According to PBE, O6Pb2SnZr (space group P4/mmm) has a mass per unit volume of 8.323 g/cm^3, an average distance from each atom to its closest neighbor of 2.237 angstrom, a lattice parameter a of 4.172 angstrom, a c lattice constant of 8.257 angstrom and an average Pb-site bond length (12 nearest neighbors) of 2.940 angstrom.